First-principles data

1. selenium (space group #152): DFT-PBE CBM effective mass 0.10 m0
2. Hf2Mo2CN3 (space group #166): PET-MAD-S 1.6 (machine-learned potential) (remark: without LO-TO splitting) maximum zone-center phonon frequency (no LO-TO splitting) 626 1/cm